Relaxed structures from a DFT study of Mg on Zn's site at the Zn core of the 30° Shockley partial in ZnS (F-43m)

They can include metastable forms and reference structures, such as a clean host or a free molecule. Learned potentials proposed many of the starting structures, and made any amorphous part.

The defect in the dipole's cell (MgS288Zn287), relaxed in r2SCAN:
576
Lattice="20.4859 -18.6917 0.9476 19.2474 18.6917 -1.1336 0 0 15.2456" pbc="T T T"
Zn 12.67 9.674 -0.458
Zn 25.901 9.768 -0.527
S 12.692 12.035 -0.459
S 25.897 12.074 -0.489
S 21.555 5.835 -0.362
Zn 17.108 6.58 -0.361
Zn 23.733 6.64 -0.422
S 17.101 8.922 -0.397
S 23.714 8.958 -0.441
Zn 19.302 9.709 -0.393
S 19.316 12.044 -0.375
Zn 14.911 12.795 -0.388
Zn 21.52 12.844 -0.404
Zn 21.613 3.509 -0.276
S 21.553 15.174 -0.339
Zn 17.181 15.933 -0.302
S 24.029 -0.395 -0.072
Zn 19.609 0.391 -0.087
Zn 26.156 0.444 -0.103
Zn 12.993 0.329 -0.021
S 22.016 -3.481 0.093
Zn 17.557 -2.718 0.093
Zn 24.208 -2.732 0.117
S 15.392 -3.515 0.168
S 28.751 -3.447 0.221
Zn 28.739 -5.835 0.31
S 13.265 -6.652 0.356
Zn 11.036 -2.729 0.389
Zn 30.99 -2.783 0.541
Zn 8.856 -5.835 0.553
S 8.84 -3.54 0.638
S 35.441 -3.548 0.627
Zn 4.518 -2.708 0.742
S 4.583 -0.376 0.849
S 31.177 -0.405 0.809
S 37.77 -0.417 0.758
Zn 35.605 0.378 0.804
Zn 2.424 0.407 0.914
Zn 9.139 0.308 0.963
S 35.745 2.706 0.984
Zn 4.836 3.514 1.095
Zn 31.467 3.601 1.114
S 9.327 2.675 1.222
S 31.441 5.893 1.184
Zn 29.254 0.626 1.318
S 29.253 2.87 1.349
Zn 7.123 6.589 1.255
S 11.562 5.761 1.417
Zn 27.02 6.692 1.356
S 27.01 8.992 1.368
Zn 24.813 12.87 1.428
Zn 11.574 3.371 1.466
S 24.853 5.859 1.481
Zn 13.766 6.543 1.496
Zn 20.431 6.609 1.542
S 13.778 8.904 1.455
S 20.414 8.939 1.512
Zn 15.985 9.68 1.506
Zn 22.607 9.739 1.47
S 16.009 12.027 1.518
S 22.611 12.062 1.495
Zn 18.219 12.814 1.534
S 16.12 2.711 1.61
S 22.737 2.721 1.639
Zn 18.301 3.488 1.637
Zn 24.886 3.546 1.558
S 18.243 5.824 1.552
S 18.262 15.153 1.598
Zn 20.477 15.958 1.577
S 20.735 -0.393 1.833
S 27.326 -0.386 1.832
Zn 16.312 0.378 1.822
Zn 22.896 0.398 1.817
S 14.169 -0.41 1.889
S 23.085 -15.948 2.027
S 18.684 -3.485 2.013
S 25.36 -3.489 2.041
Zn 20.87 -2.724 1.988
Zn 18.709 -15.178 2.061
S 18.764 -12.847 2.129
S 25.376 -12.829 2.118
Zn 20.982 -12.076 2.117
Zn 23.217 -8.948 2.142
S 23.189 -6.6 2.091
Zn 18.736 -5.808 2.1
Zn 25.393 -5.845 2.131
Zn 27.567 -2.755 2.09
Zn 14.26 -2.727 2.07
Zn 14.406 -12.042 2.213
S 21.026 -9.745 2.186
S 27.627 -9.737 2.195
Zn 16.558 -8.937 2.18
S 16.555 -6.616 2.15
S 29.851 -6.613 2.233
S 14.371 -9.735 2.257
Zn 29.841 -8.988 2.285
Zn 12.158 -5.866 2.269
S 12.126 -3.581 2.258
Zn 9.967 -8.93 2.392
S 9.954 -6.631 2.442
Zn 32.076 -5.89 2.39
S 32.112 -3.524 2.449
Zn 34.353 -2.777 2.535
S 5.581 -3.507 2.634
Zn 7.796 -2.693 2.564
S 7.836 -0.388 2.748
S 34.481 -0.427 2.698
Zn 32.353 0.425 2.737
Zn 38.879 0.389 2.673
S 1.316 -0.395 2.812
Zn 5.706 0.406 2.76
Zn 34.698 3.522 2.899
S 5.932 2.746 3.001
S 32.481 2.734 3.003
Zn 8.203 3.434 3.113
Zn 30.347 6.68 3.105
S 8.222 5.807 3.168
Zn 28.117 3.64 3.268
S 28.14 5.924 3.251
Zn 10.448 6.542 3.305
S 10.458 8.917 3.256
Zn 25.901 9.767 3.284
S 25.897 12.074 3.323
S 12.766 2.669 3.414
S 14.911 5.805 3.414
Zn 23.733 6.64 3.389
S 17.101 8.922 3.414
S 23.713 8.957 3.37
Zn 12.67 9.674 3.353
Zn 19.302 9.709 3.418
S 12.692 12.035 3.352
S 19.316 12.044 3.436
Zn 14.912 12.795 3.424
Zn 21.52 12.844 3.408
S 26.008 2.745 3.469
Zn 14.952 3.455 3.494
Zn 21.612 3.509 3.536
S 21.555 5.835 3.45
Zn 17.108 6.58 3.45
S 21.553 15.173 3.473
Zn 17.181 15.933 3.51
S 19.442 2.718 3.556
S 10.933 -0.539 3.697
S 17.445 -0.391 3.745
S 24.025 -0.403 3.739
Zn 19.608 0.39 3.725
Zn 26.152 0.44 3.709
Zn 12.993 0.329 3.791
Zn 22.003 -15.182 3.941
S 22.007 -3.501 3.904
Zn 17.554 -2.715 3.911
Zn 24.199 -2.742 3.927
S 19.78 -15.968 3.96
S 22.072 -12.846 4.016
Zn 17.683 -12.052 4.041
Zn 24.286 -12.062 4.027
S 24.321 -9.713 4.048
S 19.861 -6.609 3.998
S 26.528 -6.595 4.048
Zn 22.057 -5.841 3.99
S 15.39 -3.513 3.981
S 28.752 -3.447 4.033
S 15.478 -12.851 4.107
S 17.681 -9.725 4.069
Zn 26.533 -8.958 4.096
Zn 19.884 -8.943 4.051
Zn 15.438 -5.828 4.057
Zn 28.739 -5.835 4.122
Zn 13.277 -8.951 4.172
S 13.263 -6.65 4.169
Zn 11.035 -2.729 4.2
S 11.072 -9.712 4.287
Zn 8.856 -5.835 4.365
S 8.84 -3.541 4.449
S 35.441 -3.548 4.439
Zn 30.991 -2.781 4.353
Zn 4.519 -2.709 4.553
S 31.178 -0.402 4.62
S 37.77 -0.416 4.57
Zn 35.605 0.381 4.614
S 4.584 -0.377 4.66
Zn 2.424 0.403 4.727
Zn 9.139 0.307 4.775
S 35.746 2.709 4.795
Zn 4.838 3.511 4.907
Zn 31.469 3.603 4.926
S 9.328 2.675 5.033
S 31.446 5.895 4.994
Zn 29.253 0.627 5.129
Zn 7.127 6.588 5.067
S 29.254 2.871 5.16
S 11.563 5.761 5.228
Zn 27.02 6.691 5.168
S 27.009 8.992 5.18
Zn 24.812 12.87 5.24
Zn 11.575 3.372 5.277
S 24.853 5.857 5.292
Zn 13.766 6.544 5.308
S 13.779 8.904 5.266
S 20.413 8.939 5.323
Zn 15.985 9.68 5.317
Zn 22.606 9.739 5.281
S 16.009 12.027 5.329
S 22.611 12.062 5.306
Zn 18.219 12.814 5.345
S 16.119 2.711 5.422
Zn 18.301 3.488 5.448
Zn 24.885 3.544 5.37
S 18.242 5.823 5.363
Zn 20.431 6.609 5.353
S 18.262 15.153 5.409
Zn 20.477 15.956 5.388
S 22.737 2.718 5.45
S 20.734 -0.399 5.644
S 27.325 -0.387 5.643
Zn 16.311 0.379 5.635
Zn 22.894 0.395 5.628
S 14.168 -0.409 5.701
S 23.088 -15.953 5.842
S 18.687 -3.503 5.818
Zn 20.869 -2.73 5.798
Zn 18.71 -15.175 5.871
S 18.764 -12.844 5.94
S 25.38 -12.833 5.932
Zn 20.975 -12.058 5.916
S 20.992 -9.721 5.946
Zn 23.198 -8.947 5.941
S 23.186 -6.602 5.903
Zn 18.741 -5.831 5.902
Zn 25.391 -5.847 5.941
S 25.358 -3.491 5.852
Zn 27.565 -2.756 5.901
Zn 14.259 -2.726 5.882
Zn 14.411 -12.039 6.024
S 27.631 -9.739 6.009
Zn 16.583 -8.935 5.98
S 16.555 -6.616 5.96
S 29.851 -6.613 6.045
S 14.389 -9.732 6.062
Zn 29.844 -8.988 6.097
Zn 12.157 -5.865 6.082
S 12.124 -3.58 6.07
Zn 9.966 -8.929 6.206
Zn 32.076 -5.889 6.201
S 9.953 -6.63 6.254
S 32.112 -3.523 6.261
Zn 34.353 -2.775 6.347
S 5.58 -3.507 6.446
Zn 7.795 -2.693 6.375
S 34.481 -0.426 6.509
Zn 32.353 0.426 6.548
Zn 38.88 0.391 6.484
S 1.315 -0.396 6.624
S 7.836 -0.388 6.56
Zn 5.707 0.404 6.571
Zn 34.698 3.523 6.71
S 5.934 2.743 6.813
S 32.482 2.734 6.814
Zn 8.205 3.433 6.925
Zn 30.349 6.681 6.915
S 8.225 5.806 6.98
Zn 28.117 3.641 7.078
S 28.142 5.925 7.062
Zn 10.45 6.541 7.117
S 10.461 8.916 7.067
Zn 25.899 9.768 7.095
S 25.896 12.074 7.134
S 12.765 2.67 7.225
S 14.91 5.805 7.226
Zn 23.732 6.639 7.201
S 17.101 8.922 7.226
S 23.712 8.957 7.181
Zn 12.672 9.674 7.164
Zn 19.302 9.709 7.23
S 12.693 12.035 7.163
S 19.316 12.044 7.248
Zn 14.912 12.795 7.235
Zn 21.52 12.844 7.219
S 26.008 2.745 7.28
Zn 14.952 3.456 7.306
Zn 21.612 3.507 7.347
S 21.554 5.833 7.261
Zn 17.108 6.58 7.262
S 21.553 15.173 7.284
Zn 17.181 15.933 7.321
S 19.442 2.716 7.367
S 10.933 -0.538 7.509
Zn 19.608 0.388 7.536
Zn 26.152 0.44 7.52
S 17.446 -0.397 7.554
S 24.025 -0.403 7.55
Zn 12.992 0.33 7.603
Zn 22.001 -15.173 7.748
S 22.007 -3.502 7.716
Zn 17.557 -2.724 7.716
Zn 24.198 -2.743 7.739
S 19.781 -15.966 7.77
S 22.067 -12.835 7.816
Zn 24.285 -12.061 7.835
S 24.309 -9.712 7.848
Zn 19.88 -8.941 7.84
S 19.862 -6.609 7.809
Zn 22.058 -5.841 7.802
S 15.39 -3.515 7.791
S 28.75 -3.447 7.844
S 15.479 -12.85 7.919
Zn 17.684 -12.052 7.853
S 17.681 -9.726 7.88
Zn 26.525 -8.959 7.903
S 26.526 -6.596 7.859
Zn 15.438 -5.83 7.868
Zn 28.738 -5.836 7.933
Zn 13.286 -8.952 7.976
S 13.264 -6.651 7.979
Zn 11.034 -2.728 8.012
S 11.078 -9.711 8.095
Zn 8.855 -5.834 8.176
S 35.442 -3.548 8.25
Zn 30.99 -2.781 8.163
S 8.839 -3.54 8.261
Zn 4.519 -2.709 8.365
S 31.177 -0.402 8.43
S 37.77 -0.416 8.38
Zn 35.605 0.381 8.425
S 4.584 -0.377 8.472
Zn 2.424 0.404 8.536
Zn 9.138 0.308 8.587
S 35.746 2.71 8.606
Zn 4.839 3.512 8.717
Zn 31.469 3.603 8.737
S 9.328 2.675 8.846
S 31.446 5.896 8.806
Zn 29.253 0.627 8.94
Zn 7.127 6.588 8.877
S 29.254 2.871 8.971
S 11.563 5.761 9.041
Zn 27.02 6.691 8.978
S 27.009 8.992 8.99
Zn 11.575 3.372 9.089
S 24.853 5.857 9.103
Zn 13.766 6.544 9.12
S 13.779 8.904 9.078
S 20.413 8.939 9.135
Zn 15.985 9.68 9.129
Zn 22.606 9.739 9.093
S 16.009 12.028 9.141
S 22.611 12.062 9.118
Zn 24.812 12.87 9.052
S 16.119 2.711 9.232
Zn 24.885 3.544 9.181
S 18.242 5.823 9.174
Zn 20.431 6.609 9.165
Zn 18.219 12.815 9.157
S 18.262 15.153 9.22
Zn 20.477 15.958 9.199
S 22.737 2.718 9.262
Zn 18.301 3.487 9.259
Zn 16.312 0.378 9.442
Zn 22.895 0.395 9.439
S 14.168 -0.41 9.511
S 20.734 -0.399 9.456
S 27.325 -0.387 9.454
S 23.088 -15.952 9.646
S 18.687 -3.503 9.628
Zn 20.869 -2.73 9.609
Zn 18.71 -15.175 9.683
S 25.38 -12.833 9.74
Zn 20.975 -12.058 9.723
S 20.993 -9.721 9.732
Zn 23.198 -8.946 9.748
S 23.186 -6.602 9.715
Zn 18.741 -5.831 9.711
S 25.358 -3.491 9.664
Zn 27.565 -2.756 9.712
Zn 14.259 -2.727 9.692
S 18.764 -12.844 9.752
Zn 14.411 -12.039 9.835
S 27.632 -9.739 9.814
Zn 16.583 -8.935 9.79
S 16.555 -6.616 9.771
Zn 25.391 -5.847 9.753
S 14.39 -9.732 9.872
Zn 29.845 -8.987 9.907
S 29.852 -6.613 9.855
Zn 12.157 -5.865 9.891
S 12.124 -3.58 9.881
Zn 9.965 -8.929 10.012
Zn 32.077 -5.889 10.012
S 9.953 -6.63 10.064
S 32.112 -3.524 10.071
Zn 34.353 -2.776 10.157
Zn 7.795 -2.693 10.188
S 5.58 -3.506 10.258
S 34.481 -0.427 10.319
Zn 38.879 0.389 10.294
S 1.316 -0.394 10.435
S 7.835 -0.387 10.372
Zn 5.706 0.406 10.383
Zn 32.353 0.425 10.358
Zn 34.698 3.523 10.522
S 5.932 2.745 10.625
S 32.482 2.734 10.625
Zn 8.203 3.434 10.736
Zn 30.346 6.68 10.726
S 8.222 5.807 10.792
Zn 28.116 3.641 10.889
S 28.14 5.925 10.872
Zn 10.448 6.541 10.929
S 10.458 8.917 10.879
Zn 25.901 9.768 10.907
S 25.897 12.074 10.946
S 12.766 2.669 11.037
S 14.911 5.804 11.037
Zn 23.732 6.64 11.012
S 17.102 8.922 11.038
S 23.713 8.957 10.993
Zn 12.67 9.674 10.976
Zn 19.302 9.709 11.041
S 12.692 12.035 10.975
Zn 14.912 12.795 11.046
Zn 21.52 12.844 11.031
S 26.007 2.745 11.091
Zn 14.952 3.455 11.117
S 21.555 5.835 11.072
Zn 17.108 6.579 11.073
S 19.316 12.044 11.059
S 21.553 15.174 11.096
Zn 17.181 15.933 11.133
S 19.442 2.718 11.178
Zn 21.613 3.509 11.158
S 10.933 -0.539 11.321
Zn 19.609 0.39 11.346
Zn 26.152 0.44 11.331
S 17.445 -0.392 11.363
S 24.025 -0.403 11.362
Zn 12.993 0.329 11.414
S 22.007 -3.501 11.528
Zn 17.554 -2.716 11.521
S 19.78 -15.968 11.581
Zn 22.003 -15.181 11.554
S 22.072 -12.845 11.616
Zn 24.287 -12.062 11.643
S 24.322 -9.713 11.648
Zn 19.885 -8.943 11.628
S 19.861 -6.609 11.619
Zn 22.057 -5.84 11.614
S 15.39 -3.514 11.601
Zn 24.199 -2.742 11.551
S 15.479 -12.85 11.731
Zn 17.684 -12.051 11.665
S 17.682 -9.725 11.691
Zn 26.533 -8.958 11.71
S 26.528 -6.595 11.67
Zn 15.437 -5.829 11.678
Zn 28.74 -5.835 11.744
S 28.751 -3.447 11.655
Zn 13.276 -8.951 11.78
S 13.263 -6.65 11.789
Zn 11.035 -2.729 11.824
S 11.071 -9.712 11.904
Zn 8.856 -5.835 11.988
Zn 30.99 -2.782 11.974
S 8.84 -3.54 12.073
S 35.441 -3.548 12.061
Zn 4.518 -2.707 12.177
S 31.178 -0.404 12.241
S 37.77 -0.416 12.192
Zn 35.605 0.378 12.236
S 4.583 -0.375 12.284
Zn 2.423 0.407 12.349
Zn 9.139 0.308 12.398
S 35.745 2.707 12.417
Zn 4.836 3.514 12.53
Zn 31.467 3.601 12.548
S 31.442 5.893 12.616
S 9.327 2.676 12.657
Zn 7.124 6.589 12.689
Zn 29.254 0.627 12.75
S 29.253 2.871 12.782
Zn 27.02 6.692 12.79
S 27.01 8.992 12.802
Zn 11.574 3.372 12.9
S 11.562 5.761 12.852
S 24.853 5.859 12.914
Zn 13.766 6.543 12.931
S 13.778 8.904 12.889
S 20.413 8.939 12.946
Zn 15.985 9.68 12.94
Zn 22.607 9.739 12.904
S 22.611 12.062 12.929
Zn 24.813 12.871 12.863
S 16.12 2.71 13.044
Zn 24.886 3.546 12.992
S 18.243 5.824 12.986
Zn 20.431 6.609 12.976
S 16.009 12.027 12.952
Zn 18.219 12.814 12.968
S 18.262 15.153 13.032
Zn 20.477 15.958 13.011
S 22.738 2.721 13.073
Zn 18.301 3.488 13.07
S 14.169 -0.41 13.323
S 20.735 -0.393 13.266
S 27.326 -0.386 13.266
Zn 16.313 0.378 13.255
Zn 22.896 0.398 13.25
S 18.685 -3.485 13.433
Zn 20.871 -2.724 13.42
S 23.085 -15.948 13.461
Zn 18.709 -15.178 13.493
Zn 20.983 -12.075 13.521
S 21.029 -9.745 13.49
Zn 23.219 -8.947 13.547
S 23.189 -6.6 13.526
Zn 18.735 -5.807 13.511
S 25.36 -3.489 13.475
Zn 27.567 -2.755 13.523
Zn 14.26 -2.727 13.504
S 18.764 -12.847 13.563
S 25.376 -12.83 13.553
Zn 14.406 -12.042 13.645
S 27.627 -9.737 13.629
Zn 16.559 -8.937 13.591
S 16.555 -6.616 13.58
Zn 25.394 -5.845 13.564
S 14.371 -9.735 13.676
Zn 29.841 -8.988 13.719
S 29.851 -6.613 13.667
Zn 12.158 -5.866 13.704
S 12.126 -3.581 13.692
Zn 9.967 -8.93 13.826
Zn 32.076 -5.889 13.823
S 9.954 -6.631 13.876
S 32.112 -3.524 13.883
Zn 34.353 -2.777 13.969
Zn 7.795 -2.693 13.999
S 5.58 -3.506 14.069
S 34.481 -0.428 14.132
Zn 38.879 0.39 14.106
S 1.316 -0.394 14.246
S 7.835 -0.387 14.183
Zn 5.706 0.407 14.194
Zn 32.351 0.42 14.17
Zn 34.691 3.51 14.333
S 5.931 2.746 14.436
S 32.476 2.728 14.437
Zn 8.203 3.435 14.548
Zn 30.347 6.681 14.538
S 8.222 5.808 14.603
Zn 28.118 3.642 14.701
S 28.141 5.926 14.684
Zn 10.447 6.542 14.74
S 10.458 8.916 14.69
S 12.766 2.669 14.848
S 14.911 5.804 14.848
S 26.009 2.748 14.903
Zn 14.952 3.455 14.928
S 19.442 2.718 14.99
S 10.933 -0.539 15.132
S 17.446 -0.393 15.177
S 19.78 -15.967 15.393
Zn 22 -15.173 15.37
S 22.062 -12.833 15.439
S 19.862 -6.526 15.429
Zn 22.071 -5.815 15.424
S 15.463 -12.866 15.542
Zn 17.664 -12.075 15.476
Zn 24.281 -12.058 15.458
S 17.602 -9.756 15.505
S 24.307 -9.709 15.471
Zn 26.524 -8.958 15.526
Mg 19.879 -8.942 15.461
S 26.527 -6.595 15.482
Zn 15.44 -5.83 15.491
Zn 13.282 -8.953 15.598
S 11.074 -9.712 15.718
